hybrid DFT (HSE06) run on Ti3PdPt2Ge3 (space group P3m1, trigonal) finished: theoretical E_g (direct) = 1.98 eV
hybrid DFT (HSE06) run on lithium hexafluoroniobate (space group Fm-3m, cubic) finished: theoretical E_g (direct) = 7.43 eV
hybrid DFT (HSE06) run on tin(II) tungstate (space group Cc, monoclinic) finished: theoretical E_g (direct) = 1.74 eV [experiment: SnWO4 (β (cubic), P213): band gap = 2.7 eV (direct, approximate)]
DFT (r2SCAN) run on scheelite-type sodium rhenate(VII) finished: theoretical E_g (direct) = 4.07 eV
hybrid DFT (HSE06) run on AgPd2S3 (space group P-3m1, trigonal) finished: theoretical E_g (direct) = 0.78 eV
hybrid DFT (HSE06) run on CuSc(CN2)2 (space group R-3m, rhombohedral) finished: theoretical E_g (direct) = 2.77 eV
r²SCANh run on chalcopyrite copper thiogallate finished: theoretical E_g (direct) = 2.03 eV, theoretical density = 4.41 g/cm3 [experiment: band gap = 2.4 eV (chalcopyrite, 300 K), density = 4.35 g/cm³ (chalcopyrite)]
hybrid DFT (HSE06) run on zircon-type bismuth orthovanadate finished: theoretical E_g (direct) = 3.70 eV
hybrid DFT (HSE06) run on K3Ba2Bi2H (space group I-4m2, tetragonal) finished: theoretical E_g (direct) = 0.92 eV
hybrid DFT (HSE06) run on SrCaSn2O6 (space group Imm2) finished: theoretical E_g (direct) = 3.87 eV, theoretical density = 5.96 g/cm3, formation energy with respect to competing phases = 23 meV per atom
hybrid DFT (HSE06) run on MgGaF3 (space group Pm-3m) finished: theoretical E_g (direct) = 4.95 eV
r²SCAN+rVV10 run on RbAgTe (space group Pnma, orthorhombic) finished: theoretical E_g (direct) = 1.02 eV
hybrid DFT (HSE06) run on NaIrS2 (space group P63/mmc) finished: theoretical E_g (direct) = 2.12 eV
DFT (r2SCAN) run on Na2BeI4 (space group Pnma, orthorhombic) finished: theoretical E_g (direct) = 4.68 eV, theoretical E_g (with SOC) = 4.40 eV
hybrid DFT (HSE06) run on LiCu2NbS4 (space group P-42m, tetragonal) finished: theoretical E_g (direct) = 2.76 eV
hybrid DFT (HSE06) run on Tl2BiBr5 (space group Pnma, orthorhombic) finished: theoretical E_g (direct) = 2.90 eV, theoretical E_g (with SOC) = 2.05 eV
hybrid DFT (HSE06) run on barium hafnium sulfide (space group I4/mcm, tetragonal) finished: theoretical E_g (direct) = 2.08 eV
hybrid DFT (HSE06) run on RbCuSe (space group P63/mmc, hexagonal) finished: theoretical E_g (direct) = 1.33 eV
hybrid DFT (HSE06) run on Cs2B12Br12 (space group R-3, rhombohedral) finished: theoretical E_g (direct) = 3.90 eV
hybrid DFT (HSE06) run on CaLaAlO4 (space group I4mm, tetragonal) finished: theoretical E_g (direct) = 4.93 eV
PBE0 run on antifluorite dilithium oxide finished: theoretical E_g (direct) = 7.92 eV, theoretical density = 2.08 g/cm3 [experiment: density = 2.02 g/cm³]
hybrid DFT (HSE06) run on Zn2Sb3I (space group C2/c, monoclinic) finished: theoretical E_g (direct) = 1.81 eV, theoretical density = 5.73 g/cm3, formation energy with respect to competing phases = 29 meV per atom
hybrid DFT (HSE06) run on Li6NBr3 (space group Fm-3m, cubic) finished: theoretical E_g (direct) = 3.55 eV
hybrid DFT (HSE06) run on NaAgF4 (space group C2/m, monoclinic) finished: theoretical E_g (direct) = 3.75 eV